compound & symmetry & theory & remark & mixing energy relative to NbW3Se4Te4 and NbW3S4Te4 in the Pm structure [meV per atom] \\
\hline
NbW3Se2S2Te4 & Pm & r2SCAN+rVV10 & doubtful: it includes the strain energy of another functional's geometry & 0.516 \\